Simulation summary

compound	space group	system	functional	remark	gallium-69 hyperfine parameter along the principal axis of weakest coupling [MHz]	⁶⁹Ga principal hyperfine coupling constant (second largest in magnitude) [MHz]	principal value of A(⁶⁹Ga) with the greatest magnitude [MHz]
zinc blende gallium arsenide	F-43m, cubic	vacancy–N defect pair (V_{As}–N_{As}), charge 0, spin 1/2, about C1 symmetry, nucleus: Ga with 3 As at 2.49 to 2.60 Å and 1 Ga at 2.90 Å, 4.12 Å from the atom with the most spin	HSE06	this charge is never the stable one; the isotropic part lacks core polarization	296	298	319
α-gallium nitride	-	vacancy–B defect pair (V_{Ga}–B_{Ga}), charge 0, spin 3/2, about C1 symmetry, nucleus: Ga with 4 N at 1.92 to 2.00 Å, 2.0 Å from the atom with the most spin	HSE06	the isotropic part lacks core polarization	-29.6	-31.8	-33.6
monoclinic gallium oxide	-	N–C defect pair (N_{O}–C_{O}), charge 0, spin 1/2, on the O site with 3 Ga at a mean 1.87 Å and the O site with 3 Ga at a mean 1.87 Å, about Cs symmetry, nucleus: Ga with 5 O at 1.95 to 2.21 Å and 1 C at 2.01 Å, 2.01 Å from the atom with the most spin	HSE06	this charge is never the stable one; the isotropic part lacks core polarization	-127	-131	-133
IGZO	P2/m, monoclinic	vacancy–W defect pair (V_{Zn}–W_{In}), Ga and Zn ordered in rows, charge +2, spin 1/2, on the In site with 6 O at a mean 2.19 Å, about C1 symmetry, nucleus: Ga with 5 O at 1.87 to 2.18 Å, 1.87 Å from the atom with the most spin	HSE06	not fully relaxed; the isotropic part lacks core polarization	-101	-102	-104
zinc blende gallium phosphide	F-43m, cubic	vacancy on the P sublattice, charge +2, spin 1/2, about C3v symmetry, nucleus: Ga with 3 P at 2.31 Å, with the most spin, mean of 3 alike	HSE06	this charge is never the stable one; the isotropic part lacks core polarization	39.2	39.3	128
diamond cubic Si	Fd-3m	Ga on Si's site next to Ga on Si's site, charge -1, spin 1/2, about D3d symmetry, nucleus: Ga with 3 Si at 2.38 Å and 1 Ga at 2.59 Å, part of the defect and with the most spin, mean of 2 alike	HSE06	the isotropic part lacks core polarization	-33.9	-33.9	207